PET-OMAD-S (machine-learned potential) gives CuPt-type In0.5Ga0.5P (ε_biax = -2% in the (0001) plane) an E_strain of 8.294 meV per atom and a direction-averaged in-plane stress σ_ip (positive for tension) of -3.015 GPa.
DFT (PBE) gives monoclinic MoVAs3 (C2/m, #12) a magnetic moment of 0.00 μB per atom.
LDA (VWN) gives rock-salt YSe (Fm-3m, #225) a DOS near E_F (about ±0.2 eV) of 0.497 states/eV per atom and a mean Fermi velocity ⟨v_F⟩ of 8.456 10⁵ m/s.
DFT (PBEsol) predicts that rhombohedral ordered InP0.5As0.5 (R3m, #160) has a formation enthalpy of -0.21 eV atom⁻¹.
DFT (PBEsol) predicts that trigonal FeNi2O3 (P-3m1, #164) (under biaxial strain of +1.6% in the (10-10) plane, other dimensions fixed) (remark: not the ground state) has a mean nearest-neighbour distance of 2.089 Å, a minimum distance from O to its nearest neighbors of 2.072 Å and a distance from O to its farthest first-shell neighbor of 2.136 Å.
DFT (PBEsol) gives orthorhombic ordered PtGe0.5Si0.5 (Pmc2_1, #26) a DOS near E_F (about ±0.2 eV) of 0.233 states/eV per atom.
WC gives Sr2ScTaO6 (Pmm2) an average electron effective mass of 0.43 mₑ.
PET-OMat-S (machine-learned potential) predicts that tetragonal NbP (I4_1md, #109) (ε_biax = -0.5% in the (001) plane) has a lowest optical phonon frequency at Γ (imaginary shown as negative) of 178.1 cm⁻¹.